According to r2SCAN+rVV10, potassium tetrachloroiodate(III) (KICl<sub>4</sub>) (I4/mcm) has a potassium 3p occupation number per atom of 6.0, a centre of gravity of the occupied K 3p states with respect to the top of the valence band of -11.44 eV, an iodine 5p occupation number per atom of 3.9, a chlorine 3p occupation number per atom of 5.5 and a centre of gravity of the occupied Cl 3p states with respect to the top of the valence band of -1.61 eV.
According to r²SCAN, Mn<sub>3</sub>Sc<sub>2</sub>Si<sub>5</sub> (Ibam) has a scandium 3d occupation number per atom of 2.0, a centre of gravity of the occupied Sc 3d states with respect to the Fermi energy of -2.47 eV, a manganese 3d occupation number per atom of 6.1, a centre of gravity of the occupied Mn 3d states with respect to the Fermi energy of -2.13 eV, a silicon 3p occupation number per atom of 2.9 and a centre of gravity of the occupied Si 3p states with respect to the Fermi energy of -4.08 eV.
At the r²SCAN level, Ca<sub>2</sub>Ga<sub>3</sub>Ir<sub>4</sub>Mn (P-4m2) shows a net magnetization of 0.0 μ_B/atom.
At the r2SCAN+rVV10 level, strontium tellurite (SrTeO<sub>3</sub>) (R-3) shows an in-plane electron effective mass m*<sub>ab</sub> of 1.3 m_e and an electron mass parallel to the c-axis of 4.1 m_e.
At the r2SCAN+U level, F<sub>10</sub>NaTi<sub>3</sub> (Fdd2) shows a Curie point T<sub>c</sub> of 24 K, a mean-field critical temperature of 37 K, a θ<sub>CW</sub> of 37 K, a width of the magnon spectrum of 36 meV, a magnon stiffness constant D of 42 meV Å² and an exchange stiffness coefficient of 0.25 pJ/m.
At the r²SCAN level, MgZr4Pd (P4/mmm) shows a C<sub>abs</sub>/V of a small sphere in water (400–700 nm) of 15 μm²/μm³ and a C<sub>abs</sub>/V of a small sphere in water (700–1350 nm) of 4.0 μm²/μm³.
According to r²SCAN, triiron tetraselenide (Fe<sub>3</sub>Se<sub>4</sub>) (C2/m) has an iron 3d occupation number per atom of 6.5, a centre of gravity of the occupied Fe 3d states with respect to the Fermi energy of -3.26 eV, a selenium 4p occupation number per atom of 4.6 and a centre of gravity of the occupied Se 4p states with respect to the Fermi energy of -3.47 eV.
At the r2SCAN+rVV10 level, CuMn<sub>5</sub>Te<sub>8</sub> (F-43m) shows a Fermi-level density of states of 0.36 per eV per atom.